Task: estimate the PBE result for HfOs (space group Pm-3m) (+1% biaxial strain in the (111) plane).
Answer: density of states N(E) averaged over approximately E<sub>F</sub> ± 0.2 eV 0.140 states/eV per atom, strain energy per atom 4.046 meV/atom and average of the two in-plane principal stresses (tension taken as positive) 3.829 GPa

Task: estimate the rev-vdW-DF2 result for Hf4SSe7 (space group Cm).
Answer: calculated smallest direct gap 0.403 eV

Task: estimate the PBE result for SrIn2Ag (space group P4/mmm) (+3% uniaxial strain along [100]) (remark: doubtful).
Answer: strain energy per atom 3.347 meV/atom

Q: What does PBEsol give for La<sub>2</sub>CoSiO<sub>6</sub> (space group P4/mmm) (in the unit cell of La<sub>2</sub>CoTiO<sub>6</sub>)?
A: The mean nearest-neighbour (NN) spacing is 2.003 angstrom and the average Si-site bond length (6 nearest neighbors) is 1.855 angstrom.

Task: estimate the PBE result for Ge<sub>3</sub>SiO<sub>8</sub> (space group P2) (-0.5% isotropic strain within the (001) plane) (remark: doubtful).
Answer: hole effective mass (harmonic mean over directions) 0.916 m0

Q: What does PBEsol give for EuNb<sub>2</sub>O<sub>6</sub> (space group P4/mmm) (under uniaxial strain of +2% in the [001] direction, other dimensions fixed)?
A: The net magnetization is 0.74 Bohr magnetons per atom.

Q: What does PET-OMat-S (machine-learned potential) give for TaNbN2 (space group P3m1)?
A: The lowest q = 0 optical phonon frequency ν<sub>opt</sub> (minus sign if imaginary) is -32.12 cm-1.

Q: What does PBEsol give for La2Co2O3Se2 (space group I4/mmm) (spins alternating (101) planes)?
A: The net magnetization is 0.00 Bohr magnetons per atom.

Q: What does revTPSS give for La2TiFeO6 (space group P4/mmm) (remark: doubtful)?
A: The maximum local spin moment is 0.198 Bohr magnetons.

Q: What does PET-OMAD-S (machine-learned potential) give for W<sub>5</sub>MoN<sub>6</sub> (space group Imm2) (+3% isotropic strain within the (001) plane)?
A: The strain energy per atom is 33.26 meV/atom and the average of the two in-plane principal stresses (tension taken as positive) is 18.07 GPa.

Task: estimate the HSE06@PBE result for MgHf<sub>2</sub>O<sub>5</sub> (space group Cmcm) (at 5 GPa).
Answer: calculated smallest direct gap 6.649 eV

Q: What does LDA give for Sn<sub>2</sub>SSe (space group Amm2) (at 1 GPa)?
A: The calculated bandgap energy is 0.33 eV.